{"formula": "1T-PtSe2", "case": "+1.2% equibiaxial strain in (0001)", "xc": "PBE+D3(BJ)", "remark": "without LO-TO splitting", "highest zone-center phonon [cm-1]": 213}
{"formula": "Ge3N8Si3", "sg": "Pm", "case": "at 6 gigapascals", "xc": "PBEsol", "hole mass (harmonic mean over directions) [m_e]": 1.291}
{"formula": "Cd2OTe", "sg": "P3m1", "xc": "PBE", "volume [Å³/atom]": 25}
{"formula": "AuGaSeTe", "sg": "P4/mmm", "xc": "optB86b-vdW", "mean Fermi velocity [10⁵ m/s]": 7.077}
{"formula": "h-BN", "sg": "P63/mmc", "xc": "HSE06@PBE", "calculated band gap [eV]": 4.8, "experimental value": "band gap = 6.4 eV (hexagonal, approximate)"}
{"formula": "BaO6PbZr2", "sg": "Amm2", "xc": "PBE", "lattice constant a [Å]": 8.418, "lattice constant b [Å]": 5.952, "lattice constant c [Å]": 6.029, "density [g/cm³]": 6.848, "mean distance to the nearest neighbour [Å]": 2.183}
{"formula": "Ti3Sn", "sg": "Pm-3m", "case": "+1.5% uniaxial strain along [001]", "xc": "PBE", "remark": "without LO-TO splitting", "highest zone-center phonon [cm-1]": 243}
{"formula": "C3Nb2Ta", "sg": "Immm", "case": "+1% equibiaxial strain in (001)", "xc": "PET-OMAD-S (machine-learned potential)", "energy relative to the unstrained cell [meV/atom]": 3.467, "mean in-plane stress, positive in tension [GPa]": 4.938}
{"formula": "Zr3TiN4", "sg": "P4/mmm", "case": "+0.75% biaxial strain in the (001) plane", "xc": "PBE", "lattice constant a [Å]": 3.228, "lattice constant c [Å]": 9.000, "density [g/cm³]": 6.686, "mean distance to the nearest neighbour [Å]": 2.206, "shortest distance from N to its first shell of neighbours [Å]": 2.176, "longest distance from N to its first shell of neighbours [Å]": 2.324}
{"formula": "SiTi", "sg": "Cmmm", "case": "-4.5% equibiaxial strain in (001)", "xc": "optB88-vdW", "volume [Å³/atom]": 14}
{"formula": "HfSe6Ti2", "case": "sheet, same cell size and shape as HfZr2Se6", "xc": "PBEsol", "ionization potential [eV]": 5.5}
{"formula": "GeSSe", "sg": "P3m1", "case": "ε_[11-20] = -1%, uniaxial", "xc": "LDA", "volume [Å³/atom]": 20}
{"formula": "Pb3S2Se", "sg": "I4/mmm", "xc": "r²SCAN", "lattice constant a [Å]": 4.276, "lattice constant c [Å]": 18.12, "density [g/cm³]": 7.662, "mean distance to the nearest neighbour [Å]": 2.979, "shortest distance from Se to its first shell of neighbours [Å]": 3.024, "longest distance from Se to its first shell of neighbours [Å]": 3.080}
{"formula": "GeN8Si3Sn2", "sg": "Pm", "case": "-1% equibiaxial strain in (010)", "xc": "PBE", "lattice constant a [Å]": 7.993, "lattice constant b [Å]": 3.128, "lattice constant c [Å]": 7.997, "density [g/cm³]": 4.764, "mean distance to the nearest neighbour [Å]": 1.794, "shortest distance from N to its first shell of neighbours [Å]": 1.709}
{"formula": "simple cubic Bi", "sg": "Pm-3m", "xc": "BLYP", "remark": "doubtful", "mean Fermi velocity [10⁵ m/s]": 15.11}
{"formula": "AlIn3N4", "sg": "Pm", "case": "-0.75% equibiaxial strain in (100)", "xc": "PBEsol", "electron effective mass [m_e]": 0.07}